With r2SCAN + spin-orbit coupling, we obtain for C7H5BF2O3 [#14] a valence-band spin splitting Δv of 0.00 meV, a linear-in-k valence-band spin-splitting parameter of 0.00 eV Å, a conduction-band spin splitting of 0.00 meV and a conduction-band spin-splitting coefficient α of 0.00 eV Å.
With r2SCAN + spin-orbit coupling, we obtain for CdInIO6 [P-31c] a valence-band spin splitting Δv of 0.00 meV, a linear-in-k valence-band spin-splitting parameter of 0.00 eV Å, a conduction-band spin splitting of 0.00 meV and a conduction-band spin-splitting coefficient α of 0.00 eV Å.
Calculations on LaBi3S6 [P21/m] with r2SCAN + spin-orbit coupling yield a valence-band spin splitting Δv of 0.00 meV, a linear-in-k valence-band spin-splitting parameter of 0.00 eV Å, a conduction-band spin splitting of 0.00 meV and a conduction-band spin-splitting coefficient α of 0.00 eV Å.
With r2SCAN + spin-orbit coupling, we obtain for Pa2Ba3O5N2 [#139] a valence-band spin splitting Δv of 0.00 meV, a linear-in-k valence-band spin-splitting parameter of 0.00 eV Å, a conduction-band spin splitting of 0.00 meV and a conduction-band spin-splitting coefficient α of 0.00 eV Å.
With r2SCAN + spin-orbit coupling, we obtain for PtBi6PbI12 [#148] a valence-band spin splitting Δv of 0.00 meV, a linear-in-k valence-band spin-splitting parameter of 0.00 eV Å, a conduction-band spin splitting of 0.00 meV and a conduction-band spin-splitting coefficient α of 0.00 eV Å.
With r2SCAN + spin-orbit coupling, we obtain for TlBr2F [#12] a valence-band spin splitting Δv of 0.00 meV, a linear-in-k valence-band spin-splitting parameter of 0.00 eV Å, a conduction-band spin splitting of 0.00 meV and a conduction-band spin-splitting coefficient α of 0.00 eV Å.
With r2SCAN + spin-orbit coupling, we obtain for ordered TaIrSn0.5Si0.5 [#6] a valence-band spin splitting Δv of 34 meV, a linear-in-k valence-band spin-splitting parameter of 0.29 eV Å, a conduction-band spin splitting of 0.00 meV and a conduction-band spin-splitting coefficient α of 0.10 eV Å.
Calculations on silver orthotellurate [#148] with r2SCAN + spin-orbit coupling yield a valence-band spin splitting Δv of 0.00 meV, a linear-in-k valence-band spin-splitting parameter of 0.00 eV Å, a conduction-band spin splitting of 0.00 meV and a conduction-band spin-splitting coefficient α of 0.00 eV Å.
With r2SCAN + spin-orbit coupling, we obtain for Sr3SiCl2 [#71] a valence-band spin splitting Δv of 0.00 meV, a linear-in-k valence-band spin-splitting parameter of 0.00 eV Å, a conduction-band spin splitting of 0.00 meV and a conduction-band spin-splitting coefficient α of 0.00 eV Å.
With r2SCAN + spin-orbit coupling, we obtain for TeSeI2 [Cm] a valence-band spin splitting Δv of 270 meV, a conduction-band spin splitting of 160 meV and a conduction-band spin-splitting coefficient α of 2.0 eV Å.
Calculations on Na2TeCl6 [#148] with r2SCAN + spin-orbit coupling yield a valence-band spin splitting Δv of 0.00 meV, a linear-in-k valence-band spin-splitting parameter of 0.00 eV Å, a conduction-band spin splitting of 0.00 meV and a conduction-band spin-splitting coefficient α of 0.00 eV Å.
With r2SCAN + spin-orbit coupling, we obtain for Cs2BiPaO6 [Fm-3m] a valence-band spin splitting Δv of 0.00 meV, a linear-in-k valence-band spin-splitting parameter of 0.00 eV Å, a conduction-band spin splitting of 0.00 meV and a conduction-band spin-splitting coefficient α of 0.00 eV Å.
With r2SCAN + spin-orbit coupling, we obtain for orthorhombic germanium(IV) sulfide a valence-band spin splitting Δv of 0.00 meV and a conduction-band spin splitting of 8 meV.
Calculations on HfH2S [#160] with r2SCAN + spin-orbit coupling yield a valence-band spin splitting Δv of 12 meV, a linear-in-k valence-band spin-splitting parameter of 0.38 eV Å, a conduction-band spin splitting of 85 meV and a conduction-band spin-splitting coefficient α of 0.25 eV Å.
With r2SCAN + spin-orbit coupling, we obtain for Al3YO6 [#15] a valence-band spin splitting Δv of 0.00 meV, a linear-in-k valence-band spin-splitting parameter of 0.00 eV Å, a conduction-band spin splitting of 0.00 meV and a conduction-band spin-splitting coefficient α of 0.00 eV Å.
Calculations on Bi2PdBa3 [#62] with r2SCAN + spin-orbit coupling yield a valence-band spin splitting Δv of 0.00 meV, a linear-in-k valence-band spin-splitting parameter of 0.00 eV Å, a conduction-band spin splitting of 0.00 meV and a conduction-band spin-splitting coefficient α of 0.00 eV Å.